Computed values

Formula	Symmetry	Method	Compression modulus [GPa]
Zn4Sb5I	I-4	r²SCAN+rVV10	44